We ran DFT-PBEsol on CdMg₃O₄ [Amm2, orthorhombic] and found that its volumetric mass density is 3.831 g/cm^3, its mean nearest-neighbor separation is 1.990 Å, its lattice parameter along the a axis is 3.326 Å, its b-axis length is 7.904 Å, its unit-cell parameter c is 8.222 Å and its average nearest-neighbor distance around Mg (CN = 4) is 1.991 Å.